Simulation summary

At the DFT (r2SCAN) level, a (110) slab of A15 Nb3Sb (top layer Sb, then Nb) shows a work function of 4.41 eV.
At the DFT (r2SCAN) level, a (011) slab of orthorhombic Cu2GeSe3 (top layer a half-occupied layer of Cu, then Se) shows a work function of 4.82 eV.